Simulation summary

[LDA] KNa5O2S (Cm) (remark: doubtful): harmonic mean of the directional hole effective masses = 6.128 m0
[r²SCAN] SrCaCl2Br2 (P-1) (remark: doubtful): harmonic mean of the directional hole effective masses = 1.769 m0
[LDA] AlNbO4 (F-43m) (remark: doubtful): harmonic mean of the directional hole effective masses = 2.252 m0
[r²SCAN] Ba2SrIn2O6 (C2/m) (remark: doubtful): harmonic mean of the directional hole effective masses = 2.266 m0
[r²SCAN] Ca4ZnSe5 (R-3m): harmonic mean of the directional hole effective masses = 0.474 m0
[rMS-RPBEl] In3YSb2S6 (Cm): harmonic mean of the directional hole effective masses = 0.757 m0
[LDA] Sr2CAs2BrI (Cm): harmonic mean of the directional hole effective masses = 0.501 m0
[optB88-vdW] Ga7N3As4 (R3): harmonic mean of the directional hole effective masses = 0.781 m0
[PBEsol] NaRhSe2 (P-3m1): harmonic mean of the directional hole effective masses = 1.358 m0, Hill shear modulus = 30.35 GPa, VRH-averaged elastic modulus E = 77.92 GPa, single-crystal elastic constant C11 = 125.1 GPa, single-crystal elastic constant C12 = 46.49 GPa
[AM05] Mg2Cd3HgSe6 (P3m1): harmonic mean of the directional hole effective masses = 0.200 m0
[LDA] CsNaCdSe2 (I-4m2): harmonic mean of the directional hole effective masses = 0.395 m0
[r2SCAN+D3(BJ)] ZnAsS3 (C2/m): harmonic mean of the directional hole effective masses = 0.678 m0
[HSE06+D3(BJ)] C4F12P2 (P-1) (remark: doubtful): harmonic mean of the directional hole effective masses = 3.014 m0
[r²SCAN] LaSc2In2N5 (C2/m) (remark: doubtful): harmonic mean of the directional hole effective masses = 0.646 m0
[MGGAC] AsSeCl (R3m): harmonic mean of the directional hole effective masses = 1.044 m0
[r²SCAN] Mg3Ge2CN6 (C2/m): harmonic mean of the directional hole effective masses = 0.963 m0